C$_{16}$H$_{12}$N$_{8}$O$_{2}$ (space group #2) by r2SCAN+D3(BJ)-ATM → formation energy -0.04 eV atom⁻¹
Sn$_{2}$Zn$_{2}$La$_{3}$ (space group #71) by r2SCAN → formation energy -0.73 eV atom⁻¹
BiAuPd$_{5}$ (space group #123) by PET-MAD-S 1.6 (machine-learned potential) → formation energy -0.12 eV atom⁻¹
La3Au3AsP2H3 (space group R3) by HSE06 (remark: doubtful: it includes the strain energy of another functional's geometry) → formation energy -0.91 eV atom⁻¹
Ti$_{5}$Ge (space group #189) by r2SCAN → formation energy -0.24 eV atom⁻¹
TiVO4 (space group Pmn21) by HSE06 → formation energy -2.85 eV atom⁻¹
Ga$_{2}$In$_{4}$P$_{5}$As (space group #156) by TM (remark: doubtful: it includes the strain energy of another functional's geometry) → formation energy -0.19 eV atom⁻¹
NbSn$_{2}$TiS$_{8}$ (space group #156) by r2SCAN (remark: doubtful: it includes the strain energy of another functional's geometry) → formation energy -0.90 eV atom⁻¹
SnInSc$_{4}$C$_{2}$ (space group #187) by PET-OMAD-S (machine-learned potential) → formation energy -0.67 eV atom⁻¹
PdYMg (space group #189) by MS1 → formation energy -0.74 eV atom⁻¹
Co$_{7}$Mo$_{3}$W$_{2}$Nb (space group #160) by PBEsol → formation energy -0.08 eV atom⁻¹
dizirconium silicide (space group #140) by PBEsol → formation energy -0.85 eV atom⁻¹; vs experimental value: formation enthalpy -208.5 kJ/mol (tetragonal)
CuCsAs (space group #12) by HSE06 → formation energy -0.31 eV atom⁻¹
BaReF6 (space group R-3m) by r2SCAN → formation energy -3.12 eV atom⁻¹
Zn$_{2}$Pb$_{3}$S$_{2}$Te$_{3}$ (space group #44) by LDA → formation energy -0.26 eV atom⁻¹
Cu$_{8}$Nb (space group #139) by PBEsol → formation energy 0.13 eV atom⁻¹